Simulation summary

We ran LDA on Al3Ga3Sb2PAs3 (space group Cm) and found that its enthalpy of mixing ΔH_mix from the R3m end members GaAlPAs and GaAlSbAs is -0.834 meV per atom.